Computed values

When Zn6SSe4Te (P3m1) is calculated with HSE06 hybrid DFT, the computed Eg (direct) is 1.412 eV.

We ran PET-OMAD-S (machine-learned potential) on TaVNbRu (No. 74) and found that its cell volume per atom is 15.3 Å3/atom.